Calculated properties

Compound; Space group; Case; Method; Remark; Result
a-SiBCN containing 8 at.% H (Si28B24N54C8H10 cell); -; reaction Si-C + CH3OH → Si-OCH3 + H-C of one molecule with one Si-C bond, at one 1.93 Å Si–C linkage selected for a low-energy saddle point, target Si bonded to 3 N and 1 C, leaving C to 2 B and 2 Si, with Si–C–X angles of 95°, 112° and 129°; r²SCAN on r²SCAN+rVV10 geometries; "not checked against measurements; the glass is a bond-switching model; this glass's gap and easiest reactions may be those of defects"; energy of the molecule beside the bond before it reacts (relative to the free gas and the empty glass) 0.07 eV
As substituting for Si at the coincidence interface of Pnma NiSi(010) with two sheets of graphene; -; substituting for Si 1.6 Å from the interface plane, one solute atom per 1.13 nm², matched at 4:21 surface cells, rotated by 12.6°, graphene strained by 2.4% and 1%; r²SCAN+rVV10; "not checked against measurements; an idealized interface, with no sites tried inside the graphene"; segregation energy from a substitutional site in bulk NiSi (negative if bound) -0.97 eV
ferroelectric LiNbO3; R3c; B on O's site; DD-RSH-CAM; -; "transition level below conduction band (+2/-1) 0.93 eV; transition level below conduction band (-1/-3) 0.62 eV"
amorphous Ga-Zn oxide (Ga:Zn = 5:1); -; "Ga atom (bonded to 5 O; 2.77 Å from the defect) at interstitial H (charge -1; as H on metal; nearest metals Ga at 1.6 Å, Ga at 1.7 Å, Ga at 2.8 Å, Ga at 3.0 Å and Ga at 3.1 Å)"; LAK on r²SCAN geometries; "such values missed their lab check; a learned potential made the glass; usually not the lowest form at this charge"; quadrupole coupling C_Q of ⁷¹Ga -10.9 MHz
tetragonal (P42/nmc) Hf0.5Zr0.5O2 with Mg on 3.12% of the cation sites, compensating vacancies on 1.56% of the O sites and uncompensated vacancies on 1.56% of the O sites; -; stress-free, one quasi-random Zr16Hf15MgO62 cell; r²SCAN+rVV10; "the cell is held, and may deform if free; the atoms moved further after the cell was relaxed, which leaves some stress"; effective polar phonon frequency 138 cm-1
Ge4Se3S; P-1; interstitial Ru, an ordered alloy; DD-RSH-CAM; "a lower state may be missing; a charge may not be stable; this method missed its lab check on levels"; emission width at 300 K (electron capture at charge +1) 0.28 eV
beta-Si3N4; -; silicon antisite on the nitrogen site paired with a hydrogen interstitial defect, at the N site with 3 Si neighbors (average distance 1.74 Å), spin moment 0 μB in the +2 charge state and 1 μB in the +1 charge state, with the +2 charge state in a metastable structure; HSE06 + one-dimensional multiphonon theory; "one charge is never the lowest (negative U); the pair isn't bound at some charges; such values missed their lab check badly, and real capture can be far faster"; "direct multiphonon capture cross-section at 300 K (hole capture at charge +1) 2.4e-18 cm²; direct multiphonon capture cross-section at 150 K (hole capture at charge +1) 1.9e-19 cm²; direct multiphonon capture cross-section at 450 K (hole capture at charge +1) 7.4e-18 cm²; direct multiphonon capture coefficient at 300 K (hole capture at charge +1) 2.8e-11 cm³/s; activation energy of the capture cross-section near 300 K (hole capture at charge +1) 0.08 eV"
aluminum substituting for indium together with added fluorine near the amorphous HfO2/amorphous In2O3 interface; -; distance from interface 1 into the amorphous In2O3: 0.3 Å; TASK; "one site in one model; the glass itself may hold the carrier; the passivant doesn't stay bonded at the defect; its depth differs with its charge; the same calculation in HSE06 missed its lab check"; transition level above valence band of amorphous In2O3 (0/-1) 0.21 eV
acac dissociation from adsorbed Ir(acac)(CO)2 into Ir(CO)2* + acac* on H-precovered Ir(211) (5.5 H/nm²); -; 1.82 nm² cell, acac: acetylacetonate; rev-vdW-DF2; this method missed its lab check on clean surfaces' barriers; "energy of the transition state relative to the gas-phase reactant -2.59 eV; energy of the transition state less that on the clean surface, both relative to the gas 1.71 eV"
H2SO4-induced splitting of MoO2(OH)-OMoO2OH (MoO3 model cluster) at its Mo–O bond under aqueous conditions; -; microsolvated by 3 additional H2O, c(preassociated etchant) = 1 mol/L, entering ligand first adds to the metal center; LC-ωPBE-D3(BJ)/SMD//B3LYP-D4; "this method missed its lab check; the metal has fewer neighbors than in many solids, so may react far more easily than its film; the metal may hold too few waters; ωB97M-V's barriers on metals are below measured ones; forms with a further bridge, which can be much lower, were left out"; log10 of the Eyring rate per bond in s⁻¹ (25 °C, 1 mol/L of preassociated etchant) 5.5
Au_3 cluster on the clean RuO2(110) surface; -; without surface reaction; RPBE; "the same calculation in r2SCAN+rVV10 missed its lab check; the slab's magnetism may be an artefact"; energy of the heaped or upright form less the flat-lying form -0.60 eV
amorphous In-Zn-O with In:Zn = 1:3; -; "In atom (bonded to 5 O; 3.29 Å from the defect) at an O vacancy with one H 2.4 Å away (charge -1; as H on metal; the missing O was bonded to 1 In and 3 Zn; the metals nearest to the vacant site are In at 1.7 Å, Zn at 1.8 Å, Zn at 2.0 Å, Zn at 2.3 Å and In at 3.3 Å)"; DFT-r2SCAN; "not checked against measurements; a learned potential made the glass; it may ionize in a larger cell; metals trap two of the electrons, and in HSE06 such forms are almost never as stable as charge +1; without the cell's charged background, about 0.2 eV higher per unit of positive charge; with the core hole its sign may differ"; "initial-state In 1s binding-energy shift (relative to its element's mean in the defect-free film) 0.28 eV; initial-state In 1s binding-energy shift (relative to the same atom without the defect) 0.14 eV"
diamond cubic Si; Fd-3m; Sb on Si's site next to interstitial Si, net spin 1 μB at charge 0 and 0 μB at charge -1; DFT-HSE06; "it has rearranged away from the named sites; such values missed their lab check"; "relaxation energy (charge 0, from the geometry of charge -1) 0.04 eV; Huang Rhys factor (charge 0, from the geometry of charge -1) 2.1; effective phonon energy (charge 0, along the 0/-1 configuration coordinate) 19 meV; relaxation energy (charge -1, from the geometry of charge 0) 0.04 eV; Huang Rhys factor (charge -1, from the geometry of charge 0) 2.1; effective phonon energy (charge -1, along the 0/-1 configuration coordinate) 19 meV"
GaAlAs2 (P-4m2) with Be on 12.5% of the Ga sites (1.4×10²¹ cm⁻³); -; ordered alloy, periodic array of neutral dopants, at the undoped r2SCAN lattice, no spin-orbit coupling; DFT-r2SCAN; not checked against measurements; number of free holes per dopant 1
restructured fluorinated rutile-TiO2(110) slab with bridging and terminal F, 5.2 O per square nanometre each swapped for 2 F; -; 1.15 nm² supercell; r²SCAN+rVV10; "a rebuilt layer, which a real surface needn't reach; sensitive to the slab's thickness"; "mean Bader charge (added F bonded to 1 Ti) -0.57 e; mean F-Ti bond length (added F bonded to 1 Ti) 1.745 Å"
•N≡Ga2Al dangling bond with an added F, near the interface of Si3N4 on polar-face Al0.25Ga0.75N; -; 1.1 Å into the Al0.25Ga0.75N from its (000-1) nitrogen-face interface with Si3N4 (interface 2); HISS; "one site in one model; the site was built around H, so may be tight; a lower structure may be missing; the passivant doesn't stay bonded at the defect; the defect moves or rebonds away from this site; not checked against measurements"; "passivation reaction energy (negative if exothermic) exchanging atoms with F2 molecules (Fermi level at mid-gap of Al0.25Ga0.75N) -1.65 eV; passivation reaction energy (negative if exothermic) from HF, releasing 1/2 H2 (Fermi level at mid-gap of Al0.25Ga0.75N) 1.39 eV"
CH3O adsorbed on (0001)-oriented ruthenium after prior adsorption of 1.3 C₅H₅ groups per nm²; -; supercell area of 1.59 nm²; rev-vdW-DF2; -; "net Bader charge on the adsorbate -0.49 e; work function change on adsorption -0.26 eV; highest harmonic wavenumber of the adsorbate 2995 cm-1"
one boron atom introduced into the amorphous WSi2 structure; -; averaged over cells, excluding ZPE; RPBE on rescaled r²SCAN geometries; "not checked against measurements; a site's energy may be too low, if the glass itself settled; the glass itself settled at a site, which makes this unsure; a most stable site has a host atom moved to another place, and a lower one may have been missed; for H in metallic glasses such barriers are mostly above the measured ones; a learned potential made the glass"; activation energy of diffusion 1.81 eV
ideal fcc Cu crystal; -; minimal cell that admits no slip, under tension along the (55-1) plane normal at 0 K, no transverse strain or shear, positive stress means tension; DFT-r2SCAN; -; "normal stress (at 18% strain) 20.6 GPa; normal stress (at 21% strain) 21.4 GPa; normal stress (at 24% strain) 21.9 GPa; normal stress (at 27% strain) 22.0 GPa; normal stress (at 27.75% strain) 22.0 GPa; normal stress (at 28.5% strain) 22.0 GPa"
amorphous SiO2 with 4.1 OH groups/nm²; -; "N atom (in C6H18N3Ta; bonded to 2 C and Ta; one of 3 alike) of the adsorbed product of the step O-H* + O-Ta(NMe2)4* → (O)2Ta(NMe2)3* + HNMe2 (earlier: Ta(NMe2)5 binds at O-H and loses NMe2 as HNMe2), coverage 0.69 × 10¹⁴ cm⁻²"; r²SCAN on r²SCAN+rVV10 geometries; "one small patch, and a learned potential made the glass; the surface is metastable, as it has a lower form; the product may have lower forms"; "Bader charge of N (ground state) -1.25 e; Bader charge of N (with the core hole, counting its charge) -1.18 e; adsorbate's gain of Bader electrons with the core hole (which overstates the charge transfer) 0.14; range of the initial-state N 1s shifts over the like atoms (highest less lowest) 0.51 eV"
AlCpCl2 adsorbed on Al-terminated Ni2Al3(10-11); -; -; detailed balance with unit sticking on r²SCAN+rVV10//rev-vdW-DF2; the same calculation in rev-vdW-DF2 missed its lab check on binding energies; "log10 of the desorption rate constant in s⁻¹ (200 °C) -8.8; log10 of the desorption rate constant in s⁻¹ (300 °C) -4.4; log10 of the desorption rate constant in s⁻¹ (400 °C) -1.4"
amorphous SiO2/amorphous InGaZnO4 heterostructure; -; "Ga vacancy with added 3 H (charge 0; 3.0 Å into the amorphous InGaZnO4 from the interface; nearest its centre are H at 1.3 Å, O at 1.7 Å and Ga at 1.8 Å) in a stack"; PBEsol on HSE06 geometries; "atoms' shifts narrowly missed their lab check; one small model of the interface; includes a wider rearrangement of the stack; an unsure alignment; atoms move off their sites"; "initial-state O 1s binding-energy shift caused by the defect (one atom 1.7 Å from the defect's centre) 0.60 eV; initial-state Ga 2p binding-energy shift caused by the defect (one atom 1.8 Å from the defect's centre) 0.33 eV; initial-state O 1s binding-energy shift caused by the defect (one atom 2.0 Å from the defect's centre, the lower in value of 2 sorts there) -0.33 eV; initial-state O 1s binding-energy shift caused by the defect (one atom 2.0 Å from the defect's centre, the higher in value of 2 sorts there) 0.88 eV; initial-state O 1s binding-energy shift caused by the defect (one atom 2.4 Å from the defect's centre) 0.55 eV; initial-state O 1s binding-energy shift caused by the defect (one atom 2.6 Å from the defect's centre) -0.50 eV"
cleavage of CH3CH2CHC* into CH3CHCHC* and H* on Al/Cu-terminated η2-CuAl(001) (setting with b shortest and a longest); -; -; rev-vdW-DF2; -; "C-H distance in the transition state (breaking bond) 1.70 Å; magnitude of the transition state's imaginary frequency (rigid slab) 906 cm-1; net Bader charge on the adsorbate in the transition state -2.01 e; zero-point correction to the forward barrier -0.18 eV"
a-Hf2Si2O5N2; -; reaction Hf-N + H2 → Hf-H + H-N of one molecule with one Hf-N bond, TS structure, single representative site, starting from Hf-N length 2.46 Å, attacked Hf coordination 5 O + 3 N, leaving N coordination 1 Si + 3 Hf, angles at N of 94, 94 and 127 deg to the bond; r²SCAN+rVV10; "a learned potential made the glass; a higher saddle may lie on the way"; "distance from the attacked Hf to the leaving N 3.06 Å; distance from the attacked Hf to the molecule's attacking H 1.82 Å; distance from the molecule's attacking H to the transferred H 1.07 Å; distance from the leaving N to the transferred H 1.20 Å"